{"compound": "isolated Mo adatom on one Cu layer pseudomorphic with Ru(0001)", "method": "r²SCAN+rVV10", "remark": "the added element's arrangement is assumed", "dTS(ad–Cu), shortest, lowest-barrier hop [Å]": 2.41, "vertical distance above the clean surface's outermost atom at the saddle of the minimum-barrier hop [Å]": 1.26, "Bader charge at the saddle point for the most favorable hop [e]": 0.44, "absolute Hirshfeld spin moment of the adatom at the saddle point of the easiest hop [μB]": 3.29}
{"compound": "one Cu adatom on Cu(100) with substitutional Si at x = 0.25 in the first atomic layer", "method": "r²SCAN+rVV10", "remark": "the added element's arrangement is assumed", "dTS(ad–Cu), shortest, lowest-barrier hop [Å]": 2.28, "vertical distance above the clean surface's outermost atom at the saddle of the minimum-barrier hop [Å]": 1.83, "Bader charge at the saddle point for the most favorable hop [e]": 0.04, "absolute Hirshfeld spin moment of the adatom at the saddle point of the easiest hop [μB]": 0.00}
{"compound": "single Cu adatom on the Cu/Ta(110) surface alloy with 25% Cu in the top layer", "method": "r²SCAN+rVV10", "remark": "the added element's arrangement is assumed", "nearest-neighbor Cu distance at the lowest-energy site [Å]": 2.38, "vertical distance above the outermost atom of the clean surface, at the minimum-energy site [Å]": 1.57, "net Bader charge at the lowest-energy adsorption site [e]": -0.40, "unsigned Hirshfeld spin moment of the adatom in its ground-state adsorption site [μB]": 0.00}
{"compound": "a single Co adatom on one layer of pseudomorphic Cu on Co(0001)", "method": "RPBE", "remark": "the added element's arrangement is assumed", "dTS(ad–Cu), shortest, lowest-barrier hop [Å]": 2.36, "vertical distance above the clean surface's outermost atom at the saddle of the minimum-barrier hop [Å]": 1.87, "Bader charge at the saddle point for the most favorable hop [e]": 0.19, "absolute Hirshfeld spin moment of the adatom at the saddle point of the easiest hop [μB]": 2.12}
{"compound": "isolated Ru adatom on one Cu layer pseudomorphic with Ir(111)", "method": "r²SCAN+rVV10", "remark": "the added element's arrangement is assumed", "dTS(ad–Cu), shortest, lowest-barrier hop [Å]": 2.34, "vertical distance above the clean surface's outermost atom at the saddle of the minimum-barrier hop [Å]": 1.14, "Bader charge at the saddle point for the most favorable hop [e]": 0.07, "absolute Hirshfeld spin moment of the adatom at the saddle point of the easiest hop [μB]": 2.44}